Simulation summary

RPBE on r²SCAN+rVV10 geometries gives one Sb adatom on free-standing monolayer 1H-MoS2 with a pore made by emptying the three S columns around one ring (remark: the same calculation in r2SCAN+rVV10 missed its lab check) an E_bind at the most favourable binding site, free-atom reference, positive when bound of 3.66 eV, an energy of the transition state for crossing the sheet, with the free atom as zero of -1.43 eV, a lowest-energy-site energy with respect to an adatom on the pristine monolayer of -3.86 eV and an ETS for penetration vs. adatom on the pristine sheet of -1.63 eV.

rev-vdW-DF2 on r²SCAN+rVV10 geometries predicts that one Pd atom on defect-free freestanding single-layer 1H-MoTe2 (remark: the same calculation in r2SCAN+rVV10 missed its lab check) has an E_bind at the most favourable binding site, free-atom reference, positive when bound of 2.53 eV and an energy of the transition state for crossing the sheet, with the free atom as zero of -1.54 eV.

RPBE on r²SCAN+rVV10 geometries predicts that one Mn adatom on unsupported graphene with one missing C atom, under 4% biaxial tension (remark: the same calculation in r2SCAN+rVV10 missed its lab check) has an E_bind at the most favourable binding site, free-atom reference, positive when bound of 6.46 eV, an energy of the transition state for crossing the sheet, with the free atom as zero of -4.97 eV, a lowest-energy-site energy with respect to an adatom on the pristine monolayer of -6.41 eV and an ETS for penetration vs. adatom on the pristine sheet of -4.91 eV.

r2SCAN predicts that a pair of substitutional ruthenium atoms on the Al sublattice of Al (space group Fm-3m) (supercell size: 108 sites) (remark: this method missed its lab check on indium's pairs in Cu and Ag; the interaction reaches far, so further shells and periodic images may matter; may not be converged with the k-mesh) has a binding energy of the lowest-energy configuration found (positive = attractive) of 0.086 eV.